According to r2SCAN meta-GGA, Mg on Zn's site next to Si on Ga's site in InGaZnO4 in P2/m (Ga and Zn ordered in rows, charge +1, C1 symmetry, local vibrational mode: the highest of 4, mainly a stretch of O-Si) has a fraction of the mode's kinetic energy on one O atom 1.63 Å from the defect Si atom of 0.53 and a proportion of the vibrational mode's kinetic energy localised on the silicon of the defect of 0.41.
At the RPBE//r2SCAN+rVV10 level, the reaction O-BCl2* + H2O → O-BCl(OH)* + HCl (co-reactant's ligand exchange; following O-H* + BCl3 → O-BCl2* + HCl; the grafted B is bonded to one O of the surface) on α-cristobalite SiO2(101) with 4.9 single silanols per nm² (1.63 nm² cell) (remark: not checked against measurements) shows a ΔE_ads before reaction (negative if bound) of -0.40 eV, an E(separated products) − E(separated reactants) of -0.48 eV, an energy of reaction from isolated reactants to isolated products, at the best site identified of -0.53 eV, an energy change from separated reactants to products still adsorbed on the surface of -0.66 eV and an energy required to desorb the gaseous product of 0.18 eV.